## low-density amorphous InGaZnO$_{4}$ (5.53 g/cm³), Zn atom (bonded to 4 O at 1.92 to 1.99 Å) (the lower in coupling of 2 such), undefected host, quenched structure no. 6
LAK on r2SCAN geometries results
remark: such values missed their lab check; a learned potential made the glass
⁶⁷Zn quadrupolar coupling constant C_Q: -15.8 MHz